DFT results

Formula, Symmetry, Method, Remark, Result, experiment
GaAlSb2, P-4m2, LDA, -, hole conductivity effective mass (directional harmonic mean) 0.068 m0, -
PtCuAl2, P2/m, PET-OMAD-S (machine-learned potential), -, B_0 140 GPa, -
LiGaGe, P63mc, WC, doubtful, electronic density of states near the Fermi level (within about 0.2 eV) 0.076 states/eV per atom, -
sphalerite ZnTe, -, PBEsol on HSE06 bands+SOC, -, "spherically averaged electron mobility μ_n (300 K) 1425 cm²/Vs; electron mobility μ_e in the loading direction at T = 300 K 1425 cm²/Vs; mean electron mobility transverse to the applied stress at 300 K 1425 cm²/Vs; 300 K hole mobility μ_p, avg. over crystal directions 167.2 cm²/Vs; μ_p (∥ stress, 300 K) 167.2 cm²/Vs; mean hole mobility transverse to the applied stress at 300 K 167.2 cm²/Vs", "electron mobility = 340 cm²/(V s) (zincblende, 300 K, intrinsic), hole mobility = 0.01 m²/(V s) (300 K, p-type)"